RaCuAsO$_4$F [P2$_1$2$_1$2$_1$]
functional: Boltzmann equation in r²SCAN+U
remark: without scattering by spins
κ$_L$,max/κ$_L$,min (r2SCAN+U, 300 K): 1.41
smallest eigenvalue of the κ$_{lat}$ tensor (r2SCAN+U, T = 300 K): 1.16 W/(m K)
directionally averaged κ$_L$ at 300 K (BTE, r2SCAN+U): 1.47 W/(m K)

ZrSc$_2$O$_5$ [Pnma]
functional: Boltzmann equation in r²SCAN
off-diagonal share of the lattice thermal conductivity at 300 K from r2SCAN Boltzmann transport: 41.25 %
lattice thermal conductivity anisotropy ratio κ$_{max}$/κ$_{min}$ at 300 K (BTE, r2SCAN): 1.54
worst-direction phonon thermal conductivity k$_{ph}$ at 300 K (Boltzmann transport, r2SCAN): 1.80 W/(m K)
mean relative spectral width of the phonon modes at 300 K from Boltzmann transport theory at the r²SCAN level: 6.63 %
r²SCAN-calculated mean κ$_{ph}$ at 300 K: 2.3 W/(m K)

TaBa$_3$Sb$_3$O [Pnma]
functional: derived from AMSET without the carriers' screening of phonons (r²SCAN's bands fitted to HSE06's, with spin-orbit coupling), and from the phonons' Boltzmann equation (r²SCAN+rVV10)
peak p-type ZT at 600 K with the lattice thermal conductivity scaled from 300 K: 0.173

InAs$_2$Se$_6$ [C2/c]
functional: r²SCAN+rVV10
magnetic moment: 0.00 Bohr magnetons per atom

AlCdSbS [R3m]
functional: perturbation theory (r²SCAN)
high-frequency dielectric constant used as input to AMSET: 7.6

GaPd$_4$Mn$_2$Sb [R$\bar{3}$m]
functional: r²SCAN, with independent particles
optical constant k of the film at 193 nm: 1.72
real part of the film's complex refractive index at 193 nm: 1.71
thickness for OD 3 at 193 nm: 63 nm

Ti$_8$C$_3$N$_4$ [P4$_3$32]
functional: r²SCAN+rVV10
magnetic moment: 0.00 Bohr magnetons per atom

Cu$_2$GeO$_3$ [Cmc2$_1$], temperature: 300
functional: Boltzmann equation in the hybrid HSE06
remark: relaxed again to a b axis 7% longer than its try's
HSE06-BTE ⟨κ$_l$⟩ at 300 K: 2.46 W/(m K)
κ$_L$ along the lowest-κ direction at 300 K (HSE06, BTE): 1.83 W/(m K)
lattice thermal conductivity anisotropy ratio κ$_{max}$/κ$_{min}$ at 300 K (BTE, HSE06): 1.78
HSE06-BTE average phonon linewidth normalized by frequency at 300 K: 3.74 %
coherence fraction κ$_C$/κ$_L$ at 300 K (HSE06, BTE): 12.55 %